[DFT-r2SCAN] Rb2TiIr3O12 (No. 166): site magnetic moment (max.) = 0.69 μB, saturation magnetisation μ_0M_s = 0.00 T, min(E_non-FM) − EFM = -10 meV per magnetic atom
[r2SCAN+rVV10] V2SiSe5 (Cm): density ρ = 4.98 g/cc, decomposition energy ΔEd (compound minus competing phases) = 38 meV atom⁻¹, cohesive energy = 4.31 eV/atom, total DOS at the Fermi energy = 0.26 per eV per atom